First-principles data

Formula & Case & Functional & Remark & Result \\
\hline
amorphous In-Zn oxide (In:Zn = 1:3) & O atom (bonded to 1 In and 2 Zn; 1.50 Å from the defect) at interstitial H (charge -1; as a hydroxyl; nearest metals Zn at 2.3 Å, Zn at 2.4 Å, In at 2.7 Å, Zn at 2.7 Å and Zn at 2.8 Å) & DFT (r2SCAN) & not checked against measurements; a learned potential made the glass; it may ionize in a larger cell; metals trap two of the electrons, and in HSE06 such forms are almost never as stable as charge +1; without the cell's charged background, about 0.2 eV higher per unit of positive charge; with the core hole its sign may differ & initial-state O 1s binding energy relative to the average for oxygen in the defect-free film 0.01 eV; O 1s binding energy shift without final-state effects, relative to the same atom in the absence of the defect 0.15 eV \\
amorphous mixed oxide of indium, gallium and zinc in the atomic proportions 1:2:1 & O atom (bonded to 1 In, 1 Ga and 1 Zn; 3.53 Å from the defect) at an O vacancy holding two H (charge +2; as one H on metal and a hydroxyl; the missing O was bonded to 1 In, 2 Ga and 1 Zn; nearest metals Zn at 1.8 Å, In at 2.0 Å, Ga at 2.4 Å, Ga at 2.8 Å and Ga at 3.2 Å) & DFT (r2SCAN) & not checked against measurements; a learned potential made the glass; includes a lasting rearrangement of the glass; without the cell's charged background, about 0.2 eV higher per unit of positive charge; with the core hole its sign may differ & initial-state O 1s binding energy relative to the average for oxygen in the defect-free film -0.19 eV; O 1s binding energy shift without final-state effects, relative to the same atom in the absence of the defect -0.01 eV \\
amorphous InGaZnO4 generated with a cooling rate of 270 K/ps & O atom (bonded to 1 In and 3 Zn; to 1 In, 1 Ga and 2 Zn without the defect; 2.29 Å from the defect) at an O vacancy (charge 0; the missing O was bonded to 1 In, 1 Ga and 2 Zn; nearest metals Zn at 1.7 Å, Zn at 1.7 Å, Ga at 1.7 Å, In at 2.4 Å and In at 3.4 Å) & DFT (r2SCAN) & not checked against measurements; a learned potential made the glass; includes a lasting rearrangement of the glass; with the core hole its sign may differ & initial-state O 1s binding energy relative to the average for oxygen in the defect-free film -0.29 eV; O 1s binding energy shift without final-state effects, relative to the same atom in the absence of the defect -0.63 eV \\
amorphous Ga-Zn oxide (Ga:Zn = 2:1) & O atom (bonded to 3 Ga; 3.67 Å from the defect) at an O vacancy (charge +2; the missing O was bonded to 3 Ga; nearest metals Ga at 2.2 Å, Ga at 2.2 Å, Ga at 2.8 Å, Ga at 3.3 Å and Zn at 3.4 Å) & DFT (r2SCAN) & not checked against measurements; a learned potential made the glass; includes a lasting rearrangement of the glass; without the cell's charged background, about 0.2 eV higher per unit of positive charge; with the core hole its sign may differ & initial-state O 1s binding energy relative to the average for oxygen in the defect-free film 0.28 eV; O 1s binding energy shift without final-state effects, relative to the same atom in the absence of the defect -0.29 eV \\
amorphous mixed oxide of indium, gallium and zinc in the atomic proportions 3:1:2 & O atom (bonded to 2 In and 1 Ga; 2.59 Å from the defect) at an O vacancy holding one H (charge +1; as H on metal; the missing O was bonded to 2 In, 1 Ga and 1 Zn; nearest metals In at 2.0 Å, In at 2.2 Å, Ga at 2.3 Å, Zn at 2.9 Å and Ga at 3.3 Å) & DFT (r2SCAN) & not checked against measurements; a learned potential made the glass; without the cell's charged background, about 0.2 eV higher per unit of positive charge; with the core hole its sign may differ & initial-state O 1s binding energy relative to the average for oxygen in the defect-free film 0.34 eV; O 1s binding energy shift without final-state effects, relative to the same atom in the absence of the defect 0.04 eV \\
Ga2O3 in the amorphous phase & O atom (bonded to 3 Ga; 3.50 Å from the defect) at interstitial H (charge -1; as a hydroxyl; nearest metals Ga at 2.4 Å, Ga at 2.6 Å, Ga at 2.7 Å, Ga at 2.8 Å and Ga at 2.9 Å) & DFT (r2SCAN) & not checked against measurements; a learned potential made the glass; metals trap two of the electrons, and in HSE06 such forms are almost never as stable as charge +1; includes a lasting rearrangement of the glass; without the cell's charged background, about 0.2 eV higher per unit of positive charge; with the core hole its sign may differ & initial-state O 1s binding energy relative to the average for oxygen in the defect-free film 0.07 eV; O 1s binding energy shift without final-state effects, relative to the same atom in the absence of the defect -0.15 eV \\
amorphous mixed oxide of indium, gallium and zinc in the atomic proportions 1:1:4 & O atom (bonded to 1 In, 1 Ga and 2 Zn; 3.24 Å from the defect) at interstitial H (charge +1; as a hydroxyl; nearest metals Zn at 2.3 Å, Ga at 2.4 Å, Ga at 2.7 Å, Zn at 2.8 Å and Zn at 3.2 Å) & DFT (r2SCAN) & not checked against measurements; a learned potential made the glass; includes a lasting rearrangement of the glass; without the cell's charged background, about 0.2 eV higher per unit of positive charge; with the core hole its sign may differ & initial-state O 1s binding energy relative to the average for oxygen in the defect-free film 0.26 eV; O 1s binding energy shift without final-state effects, relative to the same atom in the absence of the defect 0.15 eV \\
amorphous mixed oxide of indium, gallium and zinc in the atomic proportions 5:1:6 & O atom (bonded to 2 In and 2 Zn; 2.53 Å from the defect) at an O vacancy holding one H (charge +1; as H on metal; the missing O was bonded to 2 In and 2 Zn; nearest metals Zn at 2.0 Å, In at 2.2 Å, Zn at 2.2 Å, In at 2.3 Å and Ga at 3.7 Å) & DFT (r2SCAN) & not checked against measurements; a learned potential made the glass; without the cell's charged background, about 0.2 eV higher per unit of positive charge; with the core hole its sign may differ & initial-state O 1s binding energy relative to the average for oxygen in the defect-free film 0.16 eV; O 1s binding energy shift without final-state effects, relative to the same atom in the absence of the defect 0.29 eV \\
amorphous mixed oxide of indium, gallium and zinc in the atomic proportions 1:4:1 & O atom (bonded to 2 In and 2 Ga; to 1 In and 2 Ga without the defect; 2.44 Å from the defect) at interstitial H (charge -1; as H on metal; nearest metals Ga at 1.6 Å, Ga at 2.2 Å, Ga at 3.2 Å, Ga at 3.3 Å and In at 3.4 Å) & DFT (r2SCAN) & not checked against measurements; a learned potential made the glass; usually not the lowest form at this charge; includes a lasting rearrangement of the glass; without the cell's charged background, about 0.2 eV higher per unit of positive charge; with the core hole its sign may differ & initial-state O 1s binding energy relative to the average for oxygen in the defect-free film -0.23 eV; O 1s binding energy shift without final-state effects, relative to the same atom in the absence of the defect 0.00 eV \\
amorphous mixed oxide of indium, gallium and zinc in the atomic proportions 1:1:2 & O atom (bonded to 1 Ga and 2 Zn; 2.99 Å from the defect) at an O vacancy holding one H (charge +1; as H on metal; the missing O was bonded to 1 Ga and 2 Zn; nearest metals Ga at 1.8 Å, Zn at 2.0 Å, Zn at 2.5 Å, Zn at 3.5 Å and Zn at 3.7 Å) & DFT (r2SCAN) & not checked against measurements; a learned potential made the glass; without the cell's charged background, about 0.2 eV higher per unit of positive charge; with the core hole its sign may differ & initial-state O 1s binding energy relative to the average for oxygen in the defect-free film 0.15 eV; O 1s binding energy shift without final-state effects, relative to the same atom in the absence of the defect 0.10 eV \\
amorphous mixed oxide of indium, gallium and zinc in the atomic proportions 2:2:1 & O atom (neighbours Ga at 1.84 Å (which has 4 O), In at 2.17 Å (6 O), In at 2.22 Å (6 O)), melt-quench model no. 3, without defects & DFT (r2SCAN) & not checked against measurements; a learned potential made the glass & initial-state O 1s binding energy relative to the average for oxygen in the defect-free film -0.23 eV \\
a-In-Zn-O (cation ratio In:Zn = 1:1) & O atom (neighbours Zn at 1.85 Å (which has 3 O), In at 2.09 Å (5 O), Zn at 2.10 Å (4 O), Zn at 2.22 Å (4 O); 2.76 Å from the defect) at an O vacancy (charge 0; the missing O was bonded to 2 In and 3 Zn; nearest metals Zn at 1.7 Å, In at 2.0 Å, Zn at 2.2 Å, Zn at 2.6 Å and In at 2.6 Å) & DFT (r2SCAN) & not checked against measurements; a learned potential made the glass; with the core hole its sign may differ & initial-state O 1s binding energy relative to the average for oxygen in the defect-free film 0.77 eV; O 1s binding energy shift without final-state effects, relative to the same atom in the absence of the defect 0.35 eV \\
amorphous In-Ga oxide (In:Ga = 1:1) & O atom (bonded to 4 In; 2.96 Å from the defect) at interstitial H (charge -1; as H on metal; nearest metals In at 1.8 Å, Ga at 2.3 Å, Ga at 2.9 Å, In at 3.0 Å and Ga at 3.2 Å) & DFT (r2SCAN) & not checked against measurements; a learned potential made the glass; usually not the lowest form at this charge; without the cell's charged background, about 0.2 eV higher per unit of positive charge; with the core hole its sign may differ & initial-state O 1s binding energy relative to the average for oxygen in the defect-free film -0.39 eV; O 1s binding energy shift without final-state effects, relative to the same atom in the absence of the defect 0.00 eV \\
amorphous In-Ga-Zn oxide (In:Ga:Zn = 5:1:3) & O atom (bonded to 3 In; 3.58 Å from the defect) at interstitial H (charge -1; as a hydroxyl; nearest metals Zn at 2.7 Å, In at 2.8 Å, In at 2.8 Å, In at 2.8 Å and Zn at 2.9 Å) & DFT (r2SCAN) & not checked against measurements; a learned potential made the glass; it may ionize in a larger cell; metals trap two of the electrons, and in HSE06 such forms are almost never as stable as charge +1; includes a lasting rearrangement of the glass; without the cell's charged background, about 0.2 eV higher per unit of positive charge; with the core hole its sign may differ & initial-state O 1s binding energy relative to the average for oxygen in the defect-free film -0.19 eV; O 1s binding energy shift without final-state effects, relative to the same atom in the absence of the defect 0.20 eV \\
amorphous In-Ga oxide (In:Ga = 3:1) & O atom (bonded to 2 In and 1 Ga; 2.67 Å from the defect) at an O vacancy holding one H (charge -1; as H on metal; the missing O was bonded to 3 In and 1 Ga; nearest metals Ga at 1.3 Å, In at 1.7 Å, In at 2.6 Å, In at 2.6 Å and In at 3.7 Å) & DFT (r2SCAN) & not checked against measurements; a learned potential made the glass; metals trap two of the electrons, and in HSE06 such forms are almost never as stable as charge +1; without the cell's charged background, about 0.2 eV higher per unit of positive charge; with the core hole its sign may differ & initial-state O 1s binding energy relative to the average for oxygen in the defect-free film 0.10 eV; O 1s binding energy shift without final-state effects, relative to the same atom in the absence of the defect 0.11 eV \\
a-In-Zn-O (cation ratio In:Zn = 5:1) & O atom (bonded to 3 In; 2.83 Å from the defect) at an O vacancy (charge 0; the missing O was bonded to 3 In and 1 Zn; nearest metals In at 1.8 Å, Zn at 2.4 Å, In at 2.6 Å, In at 2.7 Å and In at 3.0 Å) & DFT (r2SCAN) & not checked against measurements; a learned potential made the glass; it may ionize in a larger cell; with the core hole its sign may differ & initial-state O 1s binding energy relative to the average for oxygen in the defect-free film 0.22 eV; O 1s binding energy shift without final-state effects, relative to the same atom in the absence of the defect 0.28 eV \\